Calculated properties

Task: estimate the r2SCAN result for Mn on C's site in TaC in Fm-3m.
Answer: partial charge on manganese from Bader analysis -1.14 e, Mn site moment, m(Mn) 0.0 μ_B, defect relaxation volume 8.6 Å³ and d_min(Mn-Ta) 2.32 Å

Task: estimate the rev-vdW-DF2 result for single Mn adatom on a free-standing pristine 1H-TaS₂ monolayer (at its adsorption site).
Answer: Bader partial charge of manganese 0.88 e, shortest Mn–S interatomic distance 2.19 Å and shortest Mn–Ta interatomic distance 2.96 Å

Q: What does r2SCAN give for Mn on In's site at the I1 stacking fault on (0001) in InN in P63mc (charge -1) (remark: the charge may not stay on the guest)?
A: The Bader charge on Mn at the site closest to the fault plane is 1.39 e, the dNN(Mn), site closest to fault plane is 2.079 Å, the Bader charge of Mn far from the fault is 1.39 e and the Mn nearest-neighbour distance far from the fault plane is 2.069 Å.

Q: What does r2SCAN give for Mn on Ag's site at the intrinsic stacking fault on (111) in Ag in Fm-3m?
A: The Bader charge on Mn at the site closest to the fault plane is 0.81 e, the dNN(Mn), site closest to fault plane is 2.888 Å, the Bader charge of Mn far from the fault is 0.81 e, the Mn nearest-neighbour distance far from the fault plane is 2.887 Å and the V_rel (far from the fault) is -1.1 Å³.

Task: estimate the r2SCAN+rVV10 result for Mn/1H-WS₂ free-standing monolayer with two adjacent top-face S monovacancies (one Mn atom) (adsorption site on approach from below).
Answer: Bader partial charge of manganese 0.79 e, μ_Mn (Hirshfeld) 5.32 μ_B, net spin moment 5 μ_B, shortest Mn–S interatomic distance 2.49 Å and shortest Mn–W interatomic distance 3.17 Å

Q: What does r2SCAN give for interstitial Mn in TaSi2 in P6222?
A: The partial charge on manganese from Bader analysis is -1.20 e, the Mn site moment, m(Mn) is 0.64 μ_B, the defect relaxation volume is 14.8 Å³, the d_min(Mn-Si) is 2.13 Å and the d_min(Mn-Ta) is 2.66 Å.

Q: What does r2SCAN give for Mn_Zn at the (111) intrinsic stacking fault in ZnS in F-43m (charge state 0)?
A: The Bader charge on Mn at the site closest to the fault plane is 1.23 e, the dNN(Mn), site closest to fault plane is 2.397 Å, the Bader charge of Mn far from the fault is 1.23 e, the Mn nearest-neighbour distance far from the fault plane is 2.393 Å and the V_rel (far from the fault) is 4.2 Å³.

Q: What does r2SCAN give for Mn diffusion via vacancies in NiAl in Pm-3m (Al-site substitutional–vacancy pair, vacancy also on the Al site)?
A: The q_Bader(Mn) at the transition state is 0.80 e, the μ(Mn) at the transition state is 4.03 μ_B, the saddle-point relaxation volume is 1.2 Å³ and the closest Mn-Ni contact in the saddle-point configuration is 2.35 Å.

Q: What does r2SCAN+rVV10 give for one Mn atom on free-standing monolayer 1H-WSe2 with a vacancy of one W and three of its Se neighbours (cut from the upper face) (where it lands from above)?
A: The Bader partial charge of manganese is 0.78 e, the μ_Mn (Hirshfeld) is 3.55 μ_B, the net spin moment is 3 μ_B, the shortest Mn–Se interatomic distance is 2.41 Å and the shortest Mn–W interatomic distance is 2.85 Å.

Task: estimate the r2SCAN result for Mn_Al at the (111) intrinsic stacking fault in AlSb in F-43m (charge state -1).
Answer: Bader charge on Mn at the site closest to the fault plane 0.80 e, dNN(Mn), site closest to fault plane 2.71 Å, Bader charge of Mn far from the fault 0.80 e and Mn nearest-neighbour distance far from the fault plane 2.702 Å

Q: What does rev-vdW-DF2 give for single Mn adatom on a free-standing pristine 1H-NbS₂ monolayer (at its adsorption site)?
A: The Bader partial charge of manganese is 0.93 e, the μ_Mn (Hirshfeld) is 3.64 μ_B, the net spin moment is 4.5 μ_B, the shortest Mn–S interatomic distance is 2.20 Å and the shortest Mn–Nb interatomic distance is 3.00 Å.

Q: What does r2SCAN give for Mn_Si in TiSi₂ in Fddd?
A: The partial charge on manganese from Bader analysis is 0.18 e, the Mn site moment, m(Mn) is 3.42 μ_B, the defect relaxation volume is 4.4 Å³, the d_min(Mn-Si) is 2.53 Å and the d_min(Mn-Ti) is 2.63 Å.

Q: What does r2SCAN+rVV10 give for one Mn atom on free-standing monolayer h-BN with a single B vacancy, at 6% biaxial tension (where it lands)?
A: The Bader partial charge of manganese is 1.51 e, the μ_Mn (Hirshfeld) is 3.65 μ_B, the net spin moment is 4 μ_B and the shortest Mn–N interatomic distance is 1.84 Å.

Task: estimate the r2SCAN result for Mn_Si in CoSi₂ in Fm-3m.
Answer: partial charge on manganese from Bader analysis 0.67 e, Mn site moment, m(Mn) 2.86 μ_B, defect relaxation volume 2.1 Å³, d_min(Mn-Co) 2.31 Å and d_min(Mn-Si) 2.67 Å

Q: What does r2SCAN give for an Mn atom dissolved interstitially in amorphous SiO₂ (charge +1 e, most stable site in each amorphous cell, cell-averaged) (remark: a learned potential made the glass)?
A: The Bader partial charge of manganese is 0.94 e and the net spin moment is 6 μ_B.

Q: What does r2SCAN give for Mn migration by the interstitial mechanism in TiN in Fm-3m?
A: The q_Bader(Mn) at the transition state is 0.36 e, the μ(Mn) at the transition state is 0.0 μ_B, the saddle-point relaxation volume is 16.6 Å³, the closest Mn-N contact in the saddle-point configuration is 1.80 Å and the closest Mn-Ti contact in the saddle-point configuration is 1.83 Å.

Task: estimate the r2SCAN result for Mn substituting for Cd at the I2 intrinsic stacking fault on (0001) in CdSe in P6₃mc (charge state 0).
Answer: Bader charge on Mn at the site closest to the fault plane 1.14 e, dNN(Mn), site closest to fault plane 2.554 Å, Bader charge of Mn far from the fault 1.15 e, Mn nearest-neighbour distance far from the fault plane 2.555 Å and V_rel (far from the fault) -7.6 Å³

Task: estimate the r2SCAN+rVV10 result for one manganese atom on an unsupported, defect-free monolayer of InSe (at its adsorption site).
Answer: Bader partial charge of manganese 0.77 e and shortest Mn–Se interatomic distance 2.68 Å

Q: What does r2SCAN give for Mn diffusion via vacancies in HfN in Fm-3m (Hf-site substitutional–vacancy pair, vacancy also on the Hf site)?
A: The QTAIM charge of Mn in the ground-state configuration is 1.25 e, the μ(Mn) in the lowest-energy state is 4.09 μ_B, the defect relaxation volume in the ground state is -4.2 Å³ and the shortest Mn–N interatomic distance in the most stable configuration is 2.21 Å.

Task: estimate the r2SCAN result for Mn on In's site at the intrinsic stacking fault on (111) in InSb in F-43m (charge -1).
Answer: Bader charge on Mn at the site closest to the fault plane 0.80 e, dNN(Mn), site closest to fault plane 2.736 Å, Bader charge of Mn far from the fault 0.80 e and Mn nearest-neighbour distance far from the fault plane 2.73 Å

Task: estimate the r2SCAN+rVV10 result for single-atom Mn on a suspended graphene sheet with a 4O-substituted divacancy rim (at its adsorption site).
Answer: Bader partial charge of manganese 1.29 e, μ_Mn (Hirshfeld) 4.42 μ_B, net spin moment 5 μ_B, shortest Mn–O interatomic distance 1.97 Å and shortest Mn–C interatomic distance 2.03 Å

Q: What does r2SCAN give for Mn interstitial migration in ZrN in Fm-3m?
A: The QTAIM charge of Mn in the ground-state configuration is 0.35 e, the μ(Mn) in the lowest-energy state is 0.0 μ_B, the defect relaxation volume in the ground state is 16.1 Å³, the shortest Mn–N interatomic distance in the most stable configuration is 1.93 Å and the shortest Mn–Zr interatomic distance in the most stable configuration is 2.04 Å.

Task: estimate the r2SCAN result for Mn replacing Ga at the coherent twin interface with (111) twin plane in GaSb in F-43m (rotation-type twin, total supercell charge -1).
Answer: Bader charge on Mn at the site closest to the fault plane 0.76 e, dNN(Mn), site closest to fault plane 2.681 Å, Bader charge of Mn far from the fault 0.76 e and Mn nearest-neighbour distance far from the fault plane 2.677 Å

Task: estimate the r2SCAN result for Mn on Ru's site at the top of the slip by [001] on (110) in RuAl in Pm-3m (remark: this method probably overstates the magnetism).
Answer: Bader charge on Mn at the site closest to the fault plane 0.21 e, dNN(Mn), site closest to fault plane 2.535 Å, Bader charge of Mn far from the fault 0.14 e and Mn nearest-neighbour distance far from the fault plane 2.671 Å